First-principles data

Task: estimate the r²SCAN result for Cu₂Au₆In (C2/m).
Answer: interband ε2 (0.5 eV) 95, interband ε2 (0.75 eV) 52, interband ε2 (1 eV) 26, interband ε2 (1.25 eV) 12, interband ε2 (1.5 eV) 6.5 and interband ε2 (2 eV) 5.2